DFT results

1. Σ29 (423)[11-2] symmetric tilt grain boundary in bcc W: LAK + Landauer transport (remark: the same calculation in r2SCAN missed its lab check) area-normalized resistance 1.90 fΩ m², average electron reflection coefficient 58.0 %, area-normalised Landauer conductance, G/A 0.3056 ×10¹⁵ S/m²
2. wurtzite AlN with 27.1% Sc on the cation sublattice, 0 GPa, one Al₃₅Sc₁₃N₄₈ quasirandom supercell, spatially uniform +P to −P switching through P6_3/mmc: DFT (PBEsol) (remark: not checked against measurements) polarization switching barrier 76.3 meV per formula unit, E_reversed − E_initial (dopants fixed in place) 2.6 meV per formula unit